Calculated properties

[r2SCAN+rVV10] clean wurtzite ZnO(10-10), Cl atom (in Cl2Ti; bonded to Ti, and to 2 Zn of the surface) of the adsorbed product of the step TiCl3* → TiCl2* + Cl* (earlier: TiCl4 dissociates at its bond to Cl), coverage 0.75 × 10¹⁴ cm⁻² (remark: the product may have lower forms): bond length Cl-Ti = 2.87 Å, shortest bond length Cl-Zn (to the surface) = 2.29 Å, longest bond length Cl-Zn (to the surface) = 2.48 Å, height above the adsorbate-free surface's top heavy atom = 2.0 Å